First-principles data

Formula & Method & Remark & Activation barrier from the adsorbed reactant [eV] \\
\hline
cyclo[CCCH(O)CHCH]_ad → CCHCHCH(C)O_ad on the (10-11) surface of Ru & RPBE//rev-vdW-DF2 & the saddle has no imaginary mode on a rigid slab; DFT didn't follow the whole path & 0.23 \\
BF2* → BF* + F* on Rh(111) & r2SCAN+rVV10//rev-vdW-DF2 & the same calculation in rev-vdW-DF2 missed its lab check; the slab's lower magnetic state isn't used & 0.88 \\